DFT results

AlNbZrC (space group P-3m1) by r2SCAN -> shear modulus G 109.1 GPa, Young's modulus E 264 GPa
CdI2-type MnO2 by r2SCAN+U+rVV10 -> ΔEf -1.77 eV per atom; vs expt.: MnO2 (pyrolusite, β, P42/mnm): formation enthalpy -520.03 kJ/mol, or -1.7966 eV/atom